DFT-LDA gives neutral interstitial H (H_i) in HgCr2O4 (mercury chromite) in I41/amd, No. 141 (28-atom cell) (remark: doubtful) a net spin moment of the cell of 0.345 μB and a largest spin moment on one atom of 3.005 μB.